Computed values

* triclinic Cu<sub>3</sub>AgCd<sub>2</sub>Ge<sub>2</sub>S<sub>2</sub>Te<sub>6</sub> (P1): HSE06 ΔE<sub>f</sub> -0.32 eV/atom
* tetragonal intermetallic CaBi (P4/mmm), (110) slab, 5.2-Å-thick slab: WC density of electronic states g(E) within roughly 0.2 eV on either side of the Fermi level 1.149 states/eV per atom